DFT results

According to PBEsol+D3, Cs3Au3P2 (R-3m, No. 166) (remark: doubtful) has an electron effective mass m* of 0.46 m₀.

According to r²SCAN, Sc3As2S (P-3m1, No. 164) has a cell length a of 3.815 angstrom, a c-axis lattice parameter of 9.331 angstrom, a density ρ of 4.473 g/cc, an average nearest-neighbor distance of 2.689 angstrom, a smallest first-neighbour distance of sulfur of 2.689 angstrom and a longest S–neighbour distance in the first coordination sphere of 2.689 angstrom.

According to r²SCAN, AuCl (I41/amd, No. 141) (remark: doubtful) has an electron effective mass m* of 0.23 m₀.

According to HSE, In5N3P2 (R-3m, No. 166) has a N(E) within ~0.2 eV of EF of 0.182 states/eV per atom.

At the PET-OMat-S (machine-learned potential) level, Ag2HgZrTe4 (I-42m, No. 121) (remark: without LO-TO splitting) shows a top zone-centre optical mode of 210 cm⁻¹.

At the r2SCAN+D3(BJ)-ATM level, CaZn5O6 (C222) shows an electron effective mass m* of 0.25 m₀.

According to r²SCAN, Na2TaNbO6 (Imm2, No. 44) has an electron effective mass m* of 0.49 m₀.

At the PET-MAD-S 1.6 (machine-learned potential) level, Ca2HfZrSbP3 (Pm) (+0.5% biaxial strain in the (001) plane) (remark: without LO-TO splitting) shows a top zone-centre optical mode of 309 cm⁻¹.

According to PET-MAD-S 1.6 (machine-learned potential), HgZn2SeTe2 (P3m1, No. 156) has a volume per atom of 28.7 A^3/atom.

According to r²SCAN, InAl2N3 (P-3m1, No. 164) has a min. optical phonon freq. at Γ (imag. as negative) of 160.3 cm⁻¹, an average lattice thermal conductivity at room temperature of 15.25 W/m·K, a lattice thermal conductivity κ⊥ (normal to c) at room temperature of 16.00 W/m·K, a κph ∥ c at room temperature of 13.75 W/m·K and a directionally averaged lattice thermal conductivity at room temperature without isotope scattering of 15.27 W/m·K.

At the GGA-PBEsol level, PdPtTe2 (Pmmm) shows a volume per atom of 26.3 A^3/atom.

According to MACE-MPA-0 (machine-learned potential), Ti2Ni (I4/mmm) (on the lattice of Ti2Pd) (remark: without LO-TO splitting) has a top zone-centre optical mode of 275 cm⁻¹.